DFT results

Crystal & Symmetry & System & Theory & Result \\
\hline
monoclinic Hf4SiC2 & P21/m & - & r²SCAN+SOC & DOS within ~0.4 eV of E_F 0.369 states/eV per atom \\
monoclinic Al2GaIn3As6 & Cm & - & evGW0@r²SCAN & calculated energy gap 1.33 eV \\
trigonal SnZr4Se5Te5 & P3m1 & neutral Sn(Te) center (site 4 of 5), pure-element reservoirs, 45-atom supercell & r²SCAN+D3(BJ) & formation energy E_f 2.85 eV \\
tetragonal Mg5S4Te & I4/m & - & PET-OMAD-S (machine-learned potential) & cell volume per atom 19.1 Å^3/atom \\